First-principles data

Formula; Space group; System; Theory; Remark; Result
bare (001) surface of C54-TiSi2; -; "surface Ti atom (bonded to H and 8 Si, and to C and Zn of the adsorbate; 0.1 Å above the adsorbate-free surface's top heavy atom; one of 2 alike) beside intact adsorbed ZnEt2, surface coverage 0.64 nm⁻²"; PBEsol ΔSCF on r²SCAN+rVV10 geometries; "its lab check passed, but had no case like this; the thin slab distorts; the surface is metastable, as it has a lower form; its calibration, in a metal, may not carry over"; core-level Ti 2p3/2 binding energy (from the Fermi level, calibrated to one measured line) 454.03 eV
amorphous In-Ga-Zn-O (In:Ga:Zn = 2:1:2); -; "In atom (bonded to 5 O; 3.57 Å from the defect) at an O vacancy holding one H (charge +1; as H on metal; the missing O was bonded to 3 In and 1 Ga; nearest metals Ga at 1.9 Å, In at 2.2 Å, In at 2.4 Å, In at 2.5 Å and Ga at 3.4 Å)"; LAK on r²SCAN geometries; "such values missed their lab check, which had only other elements; a learned potential made the glass"; quadrupole coupling C_Q of ¹¹⁵In -182 MHz
gaseous GeHMe; -; name: hydrido(methyl)germanium; r²SCAN-D4//ωB97X-D3(BJ); not checked against measurements; "vertical ionization energy 8.68 eV; adiabatic ionization energy 8.27 eV; vertical electron affinity 0.87 eV; adiabatic electron affinity 0.95 eV; anion vertical detachment energy 0.97 eV"
AlRe2; I4/mmm, #139; Al self-interstitial, lowest-energy non-dumbbell interstitial found, in an open site; r²SCAN + dilute-defect thermodynamics; not checked against measurements; "effective (Arrhenius) formation energy at 300 °C (stoichiometric crystal) 7.54 eV; effective (Arrhenius) formation energy at 300 °C (0.2 at.% excess Al) 6.62 eV; effective (Arrhenius) formation energy at 300 °C (0.2 at.% excess Re) 8.47 eV"
clean α-Al2O3(0001) slab; -; "Cl atom (bonded to Zr, and to Al of the surface; Cl-Zr 2.62 Å, Cl-surface Al 2.27 Å; one of 2 alike) of intact adsorbed ZrCl4, surface coverage 0.73 nm⁻²"; HSE06 ΔSCF on r²SCAN+rVV10 geometries; its lab check passed, but had no case like this; core-level Cl 2p3/2 binding energy (from the vacuum level of the adsorbate-free surface, calibrated to one measured line) 204.61 eV
amorphous In-Ga-Zn-O (In:Ga:Zn = 5:1:6); -; "O atom (bonded to 3 In and 1 Zn; 3.94 Å from the defect) at an O vacancy (charge +2; the missing O was bonded to 4 In; nearest metals In at 1.8 Å, In at 2.2 Å, In at 2.2 Å, In at 2.8 Å and In at 3.6 Å)"; r2SCAN meta-GGA; "such values missed their lab check; a learned potential made the glass; includes a lasting rearrangement of the glass; the sign means little, as η is near 1"; "quadrupole coupling C_Q of ¹⁷O 1.03 MHz; field-gradient asymmetry η 0.97"
unsupported (100) nanosheet comprising 3 cationic layers of t-HfO2 (P42/nmc); -; orientation given in the axes of a 3.6 × 3.6 × 5.2 Å cell, both faces clean; HSE06 on r²SCAN+rVV10 geometries; "not checked against measurements; the film left that phase as it relaxed, and what it became depends on the search; the k-mesh can miss a band edge"; "ionisation energy (mean of both faces) 7.78 eV; electron affinity (mean of both faces) 2.69 eV; calculated band gap (counting any surface states) 5.1 eV"
amorphous In-Ga-Zn-O (In:Ga:Zn = 3:1:1); -; "In atom (neighbours O at 2.03, 2.04, 2.08 and 2.12 Å; nearest metal In at 3.22 Å; 2.35 Å from the defect) at an O vacancy (charge +2; the missing O was bonded to 4 In; nearest metals In at 2.4 Å, Ga at 2.4 Å, In at 2.6 Å, In at 2.7 Å and In at 2.7 Å)"; r2SCAN meta-GGA; "not checked against measurements; a learned potential made the glass; the structure isn't a minimum in HSE06; without the cell's charged background, about 0.2 eV higher per unit of positive charge; with the core hole its sign may differ"; "initial-state In 1s binding-energy shift (relative to its element's mean in the defect-free film) 0.85 eV; initial-state In 1s binding-energy shift (relative to the same atom without the defect) 0.72 eV"